First-principles data

LaGaGe₂O₇ [P2₁/c] was studied in r2SCAN meta-GGA, where its shear modulus equals 58 GPa and its Young's modulus equals 153 GPa.

Within DFT (PBEsol), Hf₂Nb₂C₃ [C2/m] is found to have a shear modulus of 146 GPa and a Young's modulus of 358 GPa.

Within r2SCAN meta-GGA, HfAsTe [Immm] is found to have a shear modulus of 64 GPa and a Young's modulus of 154 GPa.

Cu₇Zn₄Ge [P-1] was studied in r2SCAN+rVV10, where its shear modulus equals 36 GPa and its Young's modulus equals 99 GPa.

Within r2SCAN meta-GGA, 2H delafossite CuAlO₂ is found to have a shear modulus of 89 GPa and a Young's modulus of 230 GPa.

CuAu-ordered Ga₀.₅Al₀.₅As was studied in r2SCAN+rVV10, where its shear modulus equals 46 GPa and its Young's modulus equals 115 GPa.

Na₂ZnSi₂O₆ [Fdd2] was studied in r2SCAN meta-GGA, where its shear modulus equals 36 GPa and its Young's modulus equals 91 GPa.

TiTc₂Sb [Fm-3m] was studied in DFT (PBEsol), where its shear modulus equals 105 GPa and its Young's modulus equals 274 GPa.

Al₂SiTe [I-42d] was studied in r2SCAN+rVV10, where its shear modulus equals 33 GPa and its Young's modulus equals 83 GPa.

Within r2SCAN+U, RaCo₂V₂O₈ [I4₁/acd] is found to have a shear modulus of 49 GPa and a Young's modulus of 125 GPa.

Within r2SCAN+rVV10, Ta2Be [I4/mcm] is found to have a shear modulus of 132 GPa and a Young's modulus of 324 GPa.

Within r2SCAN+rVV10, La2GaTe [Cmcm] is found to have a shear modulus of 31 GPa and a Young's modulus of 79 GPa.